According to PBEsol, Mg and W co-doped wurtzite AlN (12.5% and 4.17% of cation sites, respectively) (cell relaxed to zero stress, single Al40Mg6W2N48 SQS, all units switched together via the layered hexagonal phase) (remark: not checked against measurements) has a polarization switching barrier of 110.1 meV per formula unit, an energy difference between the reversed and initial states at fixed dopant positions of 3.0 meV per formula unit and a P_s along c (ΔP/2) of 124.9 μC/cm².
According to transition-state theory on RPBE with PBEsol's prefactor, a single Ni adatom at an A step (with a square microfacet) of Rh(111) (remark: the same calculation in r2SCAN+rVV10 missed its lab check on barriers) has a k_hop,down per path (T = 25 °C) of 75000 s⁻¹, a k_hop,down per path (T = 100 °C) of 2.5e+06 s⁻¹, a k_hop,down per path (T = 250 °C) of 1.3e+08 s⁻¹ and a k_hop,down per path (T = 400 °C) of 1.2e+09 s⁻¹.
According to DD-PBE0 on HSE06 geometries, the (Ti_Hf + Si_Hf) complex in zircon-type HfSiO4 (charge -1, spin 1/2, about Cs symmetry, nucleus: Si with 5 O at 1.69 to 1.94 Å and 1 Si at 2.55 Å, part of the defect, 3.31 Å from the atom with the most spin) (remark: the isotropic part lacks core polarization) has a ²⁹Si isotropic hf coupling (A_xx + A_yy + A_zz)/3 of -3.74 MHz and a ²⁹Si anisotropic HFCC A_aniso (A∥ = A_iso + 2A_aniso) of -0.75 MHz.
According to r2SCAN+rVV10 with PBEsol's Born charges and ε∞, perovskite-type SrZrO3 with 2 Nb on the Zr sublattice and 1 vacancy on the Sr sublattice per 8 formula units (most stable configuration found, fully relaxed, P1 symmetry, pseudocubic a ≤ b ≤ c, clamped single-domain values at 0 K) (remark: not checked against measurements; the cell is polar, so this may be a frozen ferroelectric's response) has a secant permittivity along b between ±1 MV/cm of 54.1, a polarization change ΔP along b under a field of 1 MV/cm applied in the stiffer sense of 4.66 μC/cm², a b-axis energy storage density (ESD) at 1 MV/cm in the stiffer sense of 2.30 J/cm³, a ΔP_b from 0 to 1 MV/cm (E ∥ b, softer sense) of 4.75 μC/cm² and a stored energy density at 1 MV/cm along the b axis for the softer field polarity of 2.37 J/cm³.
At the r2SCAN+rVV10 level, the band of the bend of OH bonded to Si (the higher in wavenumber of 2 such; one mode per cell) at the reacting site after the step O-H* + SiMe3(OMe) → O-SiMe2(OMe)* + CH4 on α-cristobalite SiO2(101) with a single-silanol density of 4.9 nm⁻² (simulation cell of 1.6 nm²) (remark: not checked against measurements; the product may have lower forms) shows an infrared intensity I_⊥ (per cell, field perpendicular to the surface plane) of 2.2 km/mol.
According to r2SCAN+rVV10, MoS2 (space group P6_3/mmc) (2H phase, stretched in the [10-10] direction, transverse and shear stresses relaxed) has a volumetric strain at a tensile strain of 1% of 0.6 %, a volumetric strain at a tensile strain of 2.5% of 1.5 %, a volumetric strain at a tensile strain of 5% of 2.9 %, a volumetric strain at a tensile strain of 7.5% of 4.3 %, a volumetric strain at a tensile strain of 10% of 5.7 % and a volumetric strain at a tensile strain of 12.5% of 7.3 %.
At the CCSD(T)//ωB97X-D3(BJ) level, the gas-phase silylation SnCl2 + SiHCl3 → Sn(SiCl3)Cl + HCl (remark: not checked against measurements) shows a ΔH_rxn at 298 K of 126.1 kJ/mol.
At the r2SCAN level, a Zn atom (neighbours O at 1.99, 2.02, 2.04, 2.05 and 2.15 Å; nearest metal Ga at 2.75 Å) in amorphous In-Ga-Zn oxide (In:Ga:Zn = 2:1:1) (defect-free, quenched sample 8) (remark: not checked against measurements; a learned potential made the glass) shows a Zn 1s XPS binding energy shift (initial-state approximation) referenced to the mean of all Zn sites in the defect-free film of -0.62 eV.
According to ωB97M-V/C-PCM//B3LYP-D4, the aqueous-phase reaction of HF2⁻ with Si(SiH3)(OH)2-SiH3 (Si cluster model) that breaks the Si-Si bond (1 extra explicit H2O, 1 M etchant, associative mechanism) (remark: this method missed its lab check; the vibrations don't confirm a saddle; with so few waters the separated reactants lie too high, so the etchant seems too reactive) has a G(TS1) − G(separated reactants) for Si–F formation at 25 °C of 41.2 kJ/mol.
At the r2SCAN+rVV10//rev-vdW-DF2 level, the elementary step CCCHCCF2* → CCCHCCF* + F* on the Al/Cu-terminated θ-CuAl2(101) surface (remark: the same calculation in rev-vdW-DF2 missed its lab check; the saddle has no imaginary mode on a rigid slab) shows an energy barrier for the surface reaction from the adsorbed initial state of 0.54 eV.
At the r2SCAN+rVV10 level, cubic rocksalt (B1) ZnO with sodium and gallium substituting 4.17% and 4.17% of the cations, respectively (stress-free, Zn44Na2Ga2O48 SQS supercell, one configuration) shows a mean atomic charge of Zn from Bader analysis of 1.33 e, a mean atomic charge of Ga from Bader analysis of 1.96 e, a mean atomic charge of Na from Bader analysis of 0.85 e and a mean atomic charge of O from Bader analysis of -1.34 e.
At the r2SCAN+rVV10 + harmonic transition-state theory on rescaled r2SCAN geometries and vibrations level, I_i diffusion in Al (space group Fm-3m) (I on the Al sublattice in equilibrium, displaced Al ejected, ambient 1 bar HI plus 1 bar H2, dilute-limit, compound formation neglected) (remark: not checked against measurements; the small cell strains the interstitial, raising its energy; the small cell strains the saddle, raising its energy; one saddle of the network is mostly a move of host atoms, with an assumed prefactor; a lower path may have been missed; reaching this path from the most stable site may cost more) shows a log10 P (permeability in atoms/m/s, T = 100 °C) of -82.7, a log10 P (permeability in atoms/m/s, T = 400 °C) of -38.3 and a log10 P (permeability in atoms/m/s, T = 800 °C) of -17.6.
According to PBE0-D3(BJ)//ωB97X-D3(BJ), Al(C2H5)2Cl + HCl → Al(C2H5)Cl2 + C2H6 (gas-phase protonolysis) (remark: the same calculation in ωB97M-V missed its lab check on activation energies) has an enthalpy of the singlet transition state relative to the separated reactants at 298 K of -12.8 kJ/mol.
At the PBEsol ΔSCF on r2SCAN+rVV10 geometries level, an O atom (in H2O2Zr; bonded to H and Zr) of the adsorbed product of the step O-H* + O-Zr(OH)3* → (O)2Zr(OH)2* + H2O (earlier: ZrCl4 binds at O-H and loses Cl as HCl, then H2O replaces the grafted group's Cl with OH, releasing HCl (three times)) on hydroxylated monoclinic HfO2(-111) surface (2.3 terminal OH/nm², 2.3 bridging OH/nm²) (coverage 0.76 × 10¹⁴ cm⁻²) (remark: not checked against measurements; the product may have lower forms) shows an O 1s CLS relative to O coordinated to 2 H in an isolated H2O molecule of -2.90 eV.
According to DD-PBE0 on HSE06 geometries, the (La_Zr + F_O) complex in ZrHfO4 (space group Pc) (polar orthorhombic phase, Hf and Zr in alternate (001) planes, charge -1, spin 1/2, on the O site with 1 Hf and 2 Zr at a mean 2.11 Å, about C1 symmetry, nucleus: Hf with 7 O at 2.06 to 2.23 Å, 3.38 Å from the atom with the most spin) (remark: this charge is never the stable one) has an integrated spin magnetization in the atom's Voronoi volume of 0.020 electrons.
At the r2SCAN level, a Hf atom (bonded to 6 O at 1.97 to 2.37 Å and 1 N at 2.19 Å; 2.2 Å from the defect's centre; 2.7 Å into the amorphous HfO2 from the electrode's outer plane) at an O vacancy (2.0 Å into the amorphous HfO2 from the electrode's outer plane) in a stack of TaN(001)/a-HfO2/TaN(001) (+4.8 O/nm²) (remark: one small model of the interface; the stack has a lower, rebuilt form; includes a wider rearrangement of the stack; atoms move off their sites) shows a net atomic charge of Hf from Bader analysis of the ground state of 2.64 e and an electron gain on the core-hole atom in bands within about 1 eV of the Fermi level of 0.39.
At the PBEsol + harmonic transition-state theory on rescaled r2SCAN geometries and vibrations level, P migration by the interstitial mechanism in Mo3Si (space group Pm-3n) (under 1 bar of P2, as if the solution stayed dilute and no compound formed) (remark: not checked against measurements) shows a log10 P (permeability in atoms/m/s, T = 100 °C) of -39.8, a log10 P (permeability in atoms/m/s, T = 400 °C) of -14.3 and a log10 P (permeability in atoms/m/s, T = 800 °C) of -2.5.
At the r2SCAN+rVV10 level, the etch step Br2(g) → Br (on 1 O) + Br (on 3 Y) (Br2 breaking its Br-Br bond) on clean bixbyite-type Y2O3(111) (in-plane cell area of 1.94 nm²) (remark: not checked against measurements) shows an energy change on forming the product from the separated reactants of -2.11 eV.
According to HSE06 ΔSCF, a Si atom (bonded to 3 Si at 2.39 to 2.44 Å; 0.0 Å from the defect's centre; 0.2 Å into the Si from the Si/SiO2 interface at the channel's upper face) at a Si dangling bond (backed by three Si) (charge -1; 0.2 Å into the Si from the Si/SiO2 interface at the channel's upper face) in a stack of ZrO2/SiO2 (IL)/Si(001) (remark: atoms' shifts narrowly missed their lab check; one small model of the interface; the frozen core made Si's shifts 12% too large in test molecules) has a ΔBE (Si 2p, same atom, with defect minus without) of -1.49 eV.
At the DD-PBE0 on HSE06 geometries level, the (Sc_Ti + Na_Sr) complex in tetragonal TiSrO3 (space group I4/mcm) (charge -1, spin 1/2, about C1 symmetry, nucleus: Na with 9 O at 2.52 to 2.89 Å, part of the defect, 2.74 Å from the atom with the most spin) (remark: this charge is never the stable one; some of the distortion may be the host's own; the isotropic part lacks core polarization) shows a ²³Na isotropic hyperfine coupling constant of -4.42 MHz and an anisotropic ²³Na hyperfine constant b (A∥ = a + 2b) of 0.65 MHz.
At the ωB97M-V/SMD//B3LYP-D4 level, the 2nd intermediate in Si-Ge cleavage with OH⁻(aq) as the etching species and the Si(OH)F2-GeH3 cluster standing in for SiGe (3 further explicit waters, etchant at 1 mol/L, associative path; at this point: with the bond broken and a new group on the center) shows an IAO-derived charge of the silicon center of 2.05 e and an IAO charge q(Ge) of the leaving atom of -0.34 e.
According to LAK on r2SCAN geometries, an O atom (bonded to 1 In and 3 Zn; 2.59 Å from the defect) at an O vacancy with one H 3.9 Å away (charge -1; as H on metal; the missing O was bonded to 1 In and 3 Zn; the metals nearest to the vacant site are Zn at 1.5 Å, Zn at 1.7 Å, Zn at 1.8 Å, Zn at 2.6 Å and Zn at 2.9 Å) in In-Zn-O in the amorphous phase (In:Zn at. ratio 1:3) (remark: such values missed their lab check; a learned potential made the glass; metals trap two of the electrons, and in HSE06 such forms are almost never as stable as charge +1) has a ¹⁷O QCC (C_Q) of -2.19 MHz.
At the RPBE//rev-vdW-DF2 level, HCHO(ads) on PF3-precovered Ir(111) with a PF3 areal density of 2.9 × 10^14 cm⁻² (A = 1.03 nm²) (remark: the same calculation in rev-vdW-DF2 missed its lab check on clean surfaces; an adsorbed state may be short-lived) shows an adsorption energy difference from the bare surface (positive if weaker) of 0.03 eV.
At the r2SCAN with HSE06 band edges level, Co_Ga in luzonite AlGa3As4 (alloy with ordered site occupancies) (remark: this method missed its lab check) shows a highest stable charge state of 0.00 e and a lowest stable charge state q of -1 e.
According to HSE06, Pd_i diffusion in rutile GeO2 (space group P4_2/mnm) (path: the lowest for long-range travel along one line, charge +2) (remark: not checked against measurements) has a lowest principal component of the activation elastic dipole tensor, transition state minus the orientation average of the ground state (positive if the crystal expands) of -2.8 eV, a ΔP_2 (ΔP_1 ≤ ΔP_2 ≤ ΔP_3), principal values of the saddle-point elastic dipole minus the orientation-averaged ground-state dipole, positive = expansive of 1.8 eV and a largest principal value of the saddle-point elastic dipole tensor relative to the orientationally averaged ground-state dipole tensor (positive for lattice expansion) of 1.8 eV.
According to optB88-vdW//rev-vdW-DF2, CH3 adsorbed on Al-terminated RuAl(100) precovered with 2.5 Me-amd per nm² (1.61 nm² cell, Me-amd: N,N'-dimethylacetamidinate) (remark: the same calculation in rev-vdW-DF2 missed its lab check on clean surfaces) has an energy of adsorption (negative = exothermic) of -2.45 eV.
According to r2SCAN on HSE06 geometries, Na_Mg in B1 MgO (charge 0, spin 1/2, about Cs symmetry, nucleus: O with 6 Mg at 2.08 to 2.12 Å, 2.92 Å from the atom with the most spin) (remark: HSE06, which gave the structure, may spread the hole too far; its structure isn't quite that of the measured centre) has a nuclear quadrupole coupling constant of ¹⁷O of -0.48 MHz and an integrated spin magnetization in the atom's Voronoi volume of 0.025 electrons.
At the r2SCAN level, Y at the Cu(111)/β-Si3N4(0001) coincidence interface (one solute per 0.50 nm² of interface, lattice-matched at 9:1 surface cells with a 0° twist, mismatch strain of -0.3% and -0.3% taken up by Si3N4) (remark: not checked against measurements; an idealized interface, with no sites tried inside the Si3N4; may not be fully relaxed; the conductor would break within itself first; the fracture surfaces are metastable) shows a free-surface segregation energy in copper, solute on the Cu fracture surface, referenced to a bulk substitutional site (negative if bound) of -2.65 eV.
According to ωB97X-D3(BJ), W(CH3O)Cl4 + CH3OH → W(CH3O)2Cl3 + HCl (gas-phase protonolysis) has a W-O distance (new bond, first product) of 1.82 Å, a W–O Mayer bond order in the first product (new bond) of 1.25, a Hirshfeld partial charge on the W atom of the first product of 0.64 e, a H-Cl distance (new bond, second product) of 1.28 Å and a Mayer's bond order for the new hydrogen-chlorine bond in the second-listed product of 0.99.
At the r2SCAN level, cubic rocksalt (B1) AlN with gallium and lutetium substituting 12.5% and 12.5% of the cations, respectively (stress-free, Al36Ga6Lu6N48 SQS supercell, one configuration) (remark: not checked against measurements) shows a cell length a of 4.179 Å.
At the HISS level, the P_Si–H complex near the Si(001)/SiO2 interface (2.7 angstroms inside the silicon from interface 1) (remark: one site in one model; includes a wider rearrangement of the stack; not checked against measurements) shows an energy required to remove the H atom to a free neutral atom at fixed defect charge 0 of 3.15 eV, a binding energy E_b with respect to a free H atom (E_F at the Si VBM, E_b > 0 if bound) of 2.42 eV, a dissociation energy to release a free H atom with the Fermi level at midgap of Si (positive if bound) of 3.13 eV and a binding energy relative to an isolated H atom with the Fermi level at the Si conduction band minimum (positive = bound) of 3.15 eV.
According to HSE06 on r2SCAN geometries, Ru_Si at the 90° Shockley partial in Si (space group Fd-3m) (Burgers vector 1/6⟨112⟩, line along ⟨110⟩, glide plane (111), core structure: glide set, with the double-period reconstruction, one defect per 15.4 Å of line) (remark: not checked against measurements) has a thermodynamically stable defect charge state at the core, midgap Fermi level of -1 e, a most stable charge state in the bulk with the Fermi level at mid-gap of 0.00 e and a 0/-1 charge-state transition energy at the dislocation core, referenced to the bulk valence band edge of 0.53 eV.